{"compound": "1H-MoS2 monolayer (free-standing) with one upper-face S replaced by O, plus one Se atom", "system": "at the transition state for passing through", "method": "r²SCAN+rVV10", "remark": "bonds of the sheet break open; new bonds form within the sheet", "sheet distortion energy ΔE_dist [eV]": 7.41, "total spin magnetic moment [Bohr magnetons]": 0.00}
{"compound": "Sr adatom on free-standing single-layer hexagonal BN with an SW defect", "system": "at the transition state for passing through", "method": "r²SCAN+rVV10", "remark": "the atom heals the defect", "E_def(sheet) [eV]": 6.83}